{"formula": "Ta3B4", "sg": "Immm, No. 71", "case": "Sr at the Ta position (7-fold site), 1/15 substitution", "xc": "r²SCAN+rVV10", "density of states within about 0.4 eV of the Fermi level [states/eV per atom]": 0.222}
{"formula": "Ti3GaC", "sg": "Cmmm, No. 65", "case": "neutral vacant Ga site, 30 atoms/cell", "xc": "AM05", "density of states within about 0.4 eV of the Fermi level [states/eV per atom]": 0.759}
{"formula": "MnPd6Bi", "sg": "P4/mmm, No. 123", "xc": "GGA-PBEsol", "density of states within about 0.4 eV of the Fermi level [states/eV per atom]": 0.674, "spin polarisation near the Fermi level [%]": 10.79, "largest spin moment on one atom [μB]": 3.991}
{"formula": "ScGe3", "sg": "Cmcm", "xc": "r²SCAN", "density of states within about 0.4 eV of the Fermi level [states/eV per atom]": 0.323}
{"formula": "YIn3N4", "sg": "Pm-3m, No. 221", "xc": "LAK", "remark": "doubtful: the average over energy may be far from the value at the Fermi level itself, and can even change the other way", "density of states within about 0.4 eV of the Fermi level [states/eV per atom]": 0.060}
{"formula": "Fe6NiPtB8", "sg": "C2, No. 5", "xc": "GGA-PBEsol", "density of states within about 0.4 eV of the Fermi level [states/eV per atom]": 0.616, "spin polarisation near the Fermi level [%]": -53.25, "largest spin moment on one atom [μB]": 1.291, "energy of mixing from Fe3NiB4 and Fe3PtB4 in the Imm2 structure [meV/atom]": 4.011}
{"formula": "Cu4TlS3", "sg": "P4/mmm, No. 123", "xc": "r²SCAN", "density of states within about 0.4 eV of the Fermi level [states/eV per atom]": 0.484}
{"formula": "Mn2Co21B6", "sg": "Fm-3m, No. 225", "case": "C at the B position, 1/6 substitution", "xc": "HSE", "density of states within about 0.4 eV of the Fermi level [states/eV per atom]": 0.248, "spin polarisation near the Fermi level [%]": -22.81, "net spin moment of the cell [μB]": 42.72, "largest spin moment on one atom [μB]": 3.950}
{"formula": "Ag3AsO4", "sg": "P-43n, No. 218", "case": "Pt at the Ag position, 1/12 substitution", "xc": "LDA", "density of states within about 0.4 eV of the Fermi level [states/eV per atom]": 0.060}
{"formula": "Ti2NiAs", "sg": "P-1, No. 2", "case": "P at the As position, 1/8 substitution", "xc": "r²SCAN", "density of states within about 0.4 eV of the Fermi level [states/eV per atom]": 0.761}
{"formula": "BaLa2Co", "sg": "P-3m1, No. 164", "xc": "HSE", "density of states within about 0.4 eV of the Fermi level [states/eV per atom]": 0.862, "shear modulus (Hill average) [GPa]": 8.88, "Young's modulus (Hill average) [GPa]": 23.42, "elastic constant C11 [GPa]": 45.44, "elastic constant C12 [GPa]": 18.74, "elastic constant C13 [GPa]": 9.78}
{"formula": "VMoIr6", "sg": "P-6m2, No. 187", "xc": "HSE", "density of states within about 0.4 eV of the Fermi level [states/eV per atom]": 0.404}
{"formula": "LaYZnAl", "sg": "F-43m, No. 216", "xc": "SG4", "density of states within about 0.4 eV of the Fermi level [states/eV per atom]": 0.773}
{"formula": "Ti4ZnInO2", "sg": "P-6m2", "case": "neutral Ti vacancy (site 2 of 2), 32-atom cell", "xc": "GGA-PBEsol", "density of states within about 0.4 eV of the Fermi level [states/eV per atom]": 0.622}
{"formula": "ThNiAl", "sg": "P31m, No. 157", "xc": "HISS", "density of states within about 0.4 eV of the Fermi level [states/eV per atom]": 0.354}
{"formula": "LuAuAl", "sg": "P31m, No. 157", "case": "Hf at the Lu position, 1/9 substitution", "xc": "vdW-DF2", "density of states within about 0.4 eV of the Fermi level [states/eV per atom]": 0.485}
{"formula": "BaCu2Si", "sg": "Pmmn, No. 59", "xc": "LDA", "density of states within about 0.4 eV of the Fermi level [states/eV per atom]": 0.431}
{"formula": "Ti3VPdSi3", "sg": "Pm, No. 6", "case": "neutral vacant Pd site, 32 atoms/cell", "xc": "r²SCAN+SOC", "density of states within about 0.4 eV of the Fermi level [states/eV per atom]": 0.733}
{"formula": "La2Rh3CuAl4", "sg": "P-4m2, No. 115", "xc": "HSE", "density of states within about 0.4 eV of the Fermi level [states/eV per atom]": 0.589}
{"formula": "Pt4Pd3Al", "sg": "C2/m, No. 12", "case": "In at the Al position, 1/4 substitution", "xc": "r²SCAN", "density of states within about 0.4 eV of the Fermi level [states/eV per atom]": 0.943}
{"formula": "V3C", "sg": "Cmcm", "case": "Si substituting for C, 1 in 6", "xc": "GGA-PBEsol", "density of states within about 0.4 eV of the Fermi level [states/eV per atom]": 0.629}
{"formula": "Hf2Ti2Cr3N7", "sg": "R3m", "xc": "N12", "density of states within about 0.4 eV of the Fermi level [states/eV per atom]": 0.349, "spin polarisation near the Fermi level [%]": -26.49, "largest spin moment on one atom [μB]": 2.193}
{"formula": "LaPd4Zn8", "sg": "C2/m, No. 12", "case": "Ni at the Zn position (14-fold site), 1/16 substitution", "xc": "HSE12s", "density of states within about 0.4 eV of the Fermi level [states/eV per atom]": 0.374}
{"formula": "MgTi3N", "sg": "R-3m, No. 166", "xc": "SG4", "density of states within about 0.4 eV of the Fermi level [states/eV per atom]": 0.742}
{"formula": "Hf4InC2As", "sg": "P-6m2, No. 187", "xc": "r²SCAN", "density of states within about 0.4 eV of the Fermi level [states/eV per atom]": 0.360}
{"formula": "LaRh4Hg", "sg": "F-43m, No. 216", "xc": "PBEsol+SOC", "density of states within about 0.4 eV of the Fermi level [states/eV per atom]": 1.326}
{"formula": "GdFeSi", "sg": "P4/nmm, No. 129", "case": "Ge at the Si position, 1/8 substitution", "xc": "GGA-PBEsol", "density of states within about 0.4 eV of the Fermi level [states/eV per atom]": 0.930, "spin polarisation near the Fermi level [%]": -5.60, "net spin moment of the cell [μB]": 58.89, "largest spin moment on one atom [μB]": 7.062}
{"formula": "NbSe2", "sg": "P63/mmc, No. 194", "case": "Co at the Nb position (site 2 of 2), 1/12 substitution", "xc": "r²SCAN+rVV10", "remark": "doubtful", "density of states within about 0.4 eV of the Fermi level [states/eV per atom]": 0.464, "net spin moment of the cell [μB]": 3.87}
{"formula": "Ca2Cu4AlGe3", "sg": "C222", "case": "Fe substituting for Cu (site 2 of 3), 1 in 12", "xc": "HSE12s", "density of states within about 0.4 eV of the Fermi level [states/eV per atom]": 0.327, "spin polarisation near the Fermi level [%]": -0.29, "largest spin moment on one atom [μB]": 3.571}
{"formula": "YPd3Ga4", "sg": "P4/mmm, No. 123", "case": "Si at the Ga position, 1/16 substitution", "xc": "r²SCAN", "density of states within about 0.4 eV of the Fermi level [states/eV per atom]": 0.442}
{"formula": "D022 VAl3", "case": "Ga at the Al position (site 1 of 2), 1/27 substitution", "xc": "r²SCAN", "density of states within about 0.4 eV of the Fermi level [states/eV per atom]": 0.246}
{"formula": "CaMg3Al8", "sg": "P3m1, No. 156", "xc": "HSE12", "density of states within about 0.4 eV of the Fermi level [states/eV per atom]": 0.361}